With r2SCAN ΔSCF on r2SCAN+rVV10 geometries, we obtain for a C atom (in C5H7O2; bonded to 3 H and C; C-C 1.49 Å) of reacted acetylacetone (enol) (split into C5H7O2 (on Si) and H (on O)) on dehydrated amorphous SiO₂ surface exposing strained silicon atoms and bearing 1.4 free OH groups per square nanometer (coverage 0.69 × 10¹⁴ cm⁻²) (remark: its lab check passed, but had no case like this; one small patch, and a learned potential made the glass; the surface is metastable, as it has a lower form; other products may be lower) a C 1s BE (vs. E_vac of the adsorbate-free surface, one-point calibration to experiment) of 291.09 eV. Calculations on a C atom (in CO; bonded to O, and to Ru of the surface; one of 2 alike) of the adsorbed product of the step Co(C5H5)(CO)* → Co(C5H5)* + CO* (earlier: CoCp(CO)2 dissociates at its bond to CO) on bare (0001)-oriented ruthenium surface (coverage 0.99 × 10¹⁴ cm⁻²) with RPBE ΔSCF on r2SCAN+rVV10 geometries (remark: its lab check passed, but had no case like this; not fully relaxed in its magnetic state; may be in another magnetic state; the product may have lower forms) yield a C 1s binding energy (referenced to the Fermi level, calibrated to one measured line) of 285.46 eV.